Calculated properties

HNaS (P4/nmm) by PBE+D3(BJ) → E − E(Pbcm) 23.41 meV/atom
O3W (P4/nmm) by GGA-PBEsol → E − E(Pbcm) 6.50 meV/atom